DFT results

Cu (fcc) sigma-3 (112)[1-10] symmetric tilt grain boundary containing Nb, substituting on the most compressed Cu site, one solute atom per 0.63 nm²; DFT (r2SCAN) (remark: this method missed its lab check); segregation energy from a substitutional site in bulk Cu (negative if bound) 0.39 eV